Calculations on orthorhombic zinc silicon nitride (space group Pna2₁) (+5.4% shear strain between [001] and [100]) with r²SCAN+D3(BJ)-ATM yield a strain energy of 9.439 meV per atom and a shear stress τ of 5.480 GPa.

With PBEsol, we obtain for ordered In₀.₂₅Ga₀.₅Al₀.₂₅As (space group Pmm2) (+1.6% biaxial strain in the (001) plane, other dimensions held) a strain energy of 5.491 meV per atom and an average in-plane stress (tensile positive) of 2.212 GPa.

With r²SCAN, we obtain for ordered In₀.₅Al₂.₅N₂As (space group R3) (+2.4% biaxial strain in the (0001) plane, other dimensions held) a strain energy of 16.02 meV per atom and an average in-plane stress (tensile positive) of 6.436 GPa.

With r²SCAN+rVV10, we obtain for Ag₈SF₆ (space group R3̄) (+1% biaxial strain in the (10-10) plane) a strain energy of 0.248 meV per atom and an average in-plane stress (tensile positive) of 0.258 GPa.

Calculations on ordered Na₀.₅Li₀.₅BeSb (space group P3̄m1) (+3.6% uniaxial strain along [11-20], other dimensions held) with PBEsol yield a strain energy of 8.775 meV per atom and a stress along the uniaxial loading direction (positive for tension) of 3.830 GPa.

Calculations on alpha-tin monosulfide (-1.5% biaxial strain in the (001) plane) with r²SCAN yield a strain energy of 1.432 meV per atom and an average in-plane stress (tensile positive) of -0.610 GPa.

Calculations on LiAg₃I₄ (space group I4̄2m) (+3% biaxial strain in the (001) plane) with PBEsol yield a strain energy of 2.934 meV per atom and an average in-plane stress (tensile positive) of 0.468 GPa.

With r²SCAN, we obtain for wurtz-stannite Ag₂ZnSiS₄ (-2% biaxial strain in the (001) plane) a strain energy of 5.765 meV per atom and an average in-plane stress (tensile positive) of -2.248 GPa.

Calculations on LaLuCu₂O₂Se₂ (space group P4mm) (-2% biaxial strain in the (100) plane) with r²SCAN+D4 yield a strain energy of 7.588 meV per atom and an average in-plane stress (tensile positive) of -3.727 GPa.

Calculations on ordered Mg₀.₂₅Cd₀.₇₅S₀.₅Se₀.₅ (space group R3m) (+2% biaxial strain in the (0001) plane, other dimensions held) with r²SCAN yield a strain energy of 8.774 meV per atom and an average in-plane stress (tensile positive) of 3.189 GPa.

With PET-OMat-S (machine-learned potential), we obtain for CsNa₂BiBr₆ (space group R3) (+2.4% biaxial strain in the (0001) plane) a strain energy of 2.760 meV per atom and an average in-plane stress (tensile positive) of 0.476 GPa.

Calculations on CaS (space group P63/mmc) (-0.5% uniaxial strain along [11-20]) with MACE-MPA-0 (machine-learned potential) yield a strain energy of 0.147 meV per atom and a stress along the uniaxial loading direction (positive for tension) of -0.399 GPa.

With PBEsol, we obtain for ordered Ba₀.₅Sr₀.₅Ag₂GeSi (space group Amm2) (+4.5% biaxial strain in the (001) plane) (remark: doubtful) a strain energy of 26.42 meV per atom.

With rigid-ion Morse (force field), we obtain for rock-salt ZnO (space group Fm-3m) (+1% uniaxial strain along [001], other dimensions held) a strain energy of 0.871 meV per atom and a stress along the uniaxial loading direction (positive for tension) of 2.998 GPa.

Calculations on magnesium tin nitride (space group I4̄2d) (+2% uniaxial strain along [100], other dimensions held) with r²SCAN yield a strain energy of 2.797 meV per atom and a stress along the uniaxial loading direction (positive for tension) of 3.512 GPa.

Calculations on Co4CuAgAl2 (space group Cmmm) (+4.5% biaxial strain in the (001) plane) with EAM (force field) yield a strain energy of 32.25 meV per atom and an average in-plane stress (tensile positive) of 8.551 GPa.